First-principles data

Compound; Space group; Case; Theory; Result
tetragonal RhCo; I41/amd; (110)-oriented surface, 5.1 Å thick; DFT-r2SCAN; "density of states within about 0.2 eV of the Fermi level 0.756 states/eV per atom; largest spin moment on one atom 2.248 μB"
monoclinic Zr2AlSi2; C2/c; (010)-oriented surface, 5.2 Å thick; optB88-vdW; density of states within about 0.2 eV of the Fermi level 0.586 states/eV per atom
monoclinic Zr2RhAu6; C2/m; (001)-oriented surface, 18.7 Å thick; DFT-HSE06; density of states within about 0.2 eV of the Fermi level 0.345 states/eV per atom
tetragonal PdCo2Ge2; P4/mbm; -; optB88-vdW; density of states within about 0.2 eV of the Fermi level 0.573 states/eV per atom